O-terminated TiN(111) with 1 ML O on the sites of the next N layer and H on 1/3 of the O atoms, reaction O-H* + Ru(cymene)(chd) → O-Ru(chd)(cymene·H)* (Ru(cymene)(chd) = (1,3-cyclohexadiene)(p-cymene)ruthenium), 0.93 nm² slab cell, gas phase at 10 Pa by transition-state theory on r2SCAN+rVV10 (remark: this method missed its lab check on sticking probabilities; crowded by its periodic images; from a constrained structure, not a true saddle; the product can fall back, so it assumes a further step that takes 1 s; with estimated vibrations) -> base-10 logarithm of the per-site net rate in s⁻¹ at 150 °C, assuming no competing reactions -14.9, base-10 logarithm of the per-site net rate in s⁻¹ at 250 °C, assuming no competing reactions -14.4, base-10 logarithm of the per-site net rate in s⁻¹ at 350 °C, assuming no competing reactions -14.5, base-10 logarithm of the per-site net rate in s⁻¹ at 450 °C, assuming no competing reactions -14.6
distorted bare cubic TaN(100) surface, reaction Si(nPr)(OMe)3 → C6H15O3Si* + H* (by C-H scission, with the H going to the surface's N; Si(nPr)(OMe)3 = trimethoxy(propyl)silane), cell footprint 1.54 nm² by r2SCAN+rVV10 (remark: the ideal slab's distortion is peculiar to this cell) -> bond distance of the new H-N bond in the final state 1.03 Å
NiAl (110), bare, reaction Hf(NMe2)4 → C8H23HfN4* + H* (by C-H scission; Hf(NMe2)4 = tetrakis(dimethylamido)hafnium) at a full inhibitor layer of butanethiol (bound by BuSH → C4H9S* + ½ H2; 6.5 per nm²), less one molecule per cell,, 0.92 nm² slab cell, gas phase at 10 Pa by transition-state theory on optB88-vdW//r2SCAN+rVV10 (remark: not checked against measurements; a lower path may exist; a surface atom is drawn up, over an unknown barrier; from a constrained structure, not a true saddle; the final products' energy is unknown; the reference layer relaxed to a lower form; with estimated vibrations) -> base-10 logarithm of the per-site net rate in s⁻¹ at 150 °C, assuming no competing reactions -46.4, base-10 logarithm of the per-site net rate in s⁻¹ at 250 °C, assuming no competing reactions -38.9, base-10 logarithm of the per-site net rate in s⁻¹ at 350 °C, assuming no competing reactions -33.7
α-cristobalite SiO2(101) with 4.9 Si-H per nm², bis(cyclopentadienyl)ruthenium adsorbed, 1.63 nm² cell by ωB97M-V//r2SCAN+rVV10 (remark: not checked against measurements) -> adsorption energy of the intact molecule, negative when bound -0.56 eV